DFT results

bixbyite Y2O3, Sn_Y, charge 0, spin 1/2, on the Y site with 6 O at a mean 2.28 Å, about S6 symmetry, nucleus: Y with 6 O at 2.28 to 2.29 Å, 5.3 Å from the atom with the most spin, mean of 6 alike by PBEsol on HSE06 geometries (remark: this charge is never the stable one; the isotropic part lacks core polarization) → isotropic ⁸⁹Y hyperfine coupling a -3.01 MHz, axial ⁸⁹Y hyperfine coupling b (A∥ = a + 2b) -0.06 MHz